{"formula": "hexagonal LaMgAl", "sg": "P63mc", "xc": "DFT-r2SCAN", "mean ε2 over 800–2500 nm (interband only, no Drude term)": 37}
{"formula": "monoclinic Ca3EuTi4O12", "sg": "Pm", "case": "151Eu Mössbauer spectrum", "xc": "DFT-r2SCAN", "Eu isomer shift δ (vs. EuF3) [mm/s]": -8.1}
{"formula": "orthorhombic Ag2BeSiO4", "sg": "Pca21", "xc": "DFT-r2SCAN", "electron effective mass m* [m_0]": 0.46}
{"formula": "SrScPt2In", "sg": "I-4m2", "xc": "DFT-r2SCAN", "principal EFG component Vzz at the Sr site [×10²¹ V/m²]": 7.46, "EFG asymmetry parameter η at the Sr site": 0.00, "Sr quadrupolar coupling magnitude [MHz]": 55.0, "highest-frequency Sr NQR line [MHz]": 9.17, "principal EFG component Vzz at the Sc site [×10²¹ V/m²]": 2.15, "EFG asymmetry parameter η at the Sc site": 0.00}
{"formula": "rhombohedral CaPd2Pt", "sg": "R-3m", "xc": "DFT-r2SCAN", "intensity reflection coefficient at 450 nm [%]": 54, "intensity reflection coefficient at 550 nm [%]": 60, "intensity reflection coefficient at 633 nm [%]": 63, "intensity reflection coefficient at 650 nm [%]": 63}
{"formula": "monoclinic LiCePa2Se4", "sg": "P2/m", "xc": "DFT-r2SCAN", "atomic volume [Å³/atom]": 25}
{"formula": "orthorhombic Ba3GeCl2", "sg": "Immm", "xc": "r2SCAN+rVV10", "Cl quadrupolar coupling magnitude [MHz]": 1.81, "highest-frequency Cl NQR line [MHz]": 0.945}
{"formula": "CsCeCoSe3", "sg": "Cmcm", "xc": "r2SCAN+rVV10", "minimum Co–Se interatomic distance [Å]": 2.41, "minimum Ce–Se interatomic distance [Å]": 2.89, "minimum Cs–Se interatomic distance [Å]": 3.58}